| crystal | system | method | remark | core-level Ge 2p binding-energy shift (relative to the perfect crystal) [eV] |
|---|---|---|---|---|
| diamond-cubic Ge | copper interstitial defect, at the measured lattice, charge +1, atom: Ge with 4 Ge at 2.45 to 2.49 Å and 1 Cu at 2.53 Å, 2.5 Å from the defect | PBEsol ΔSCF on r2SCAN geometries | such values missed their lab check; one k-point can split like atoms by about 0.3 eV | 0.29 |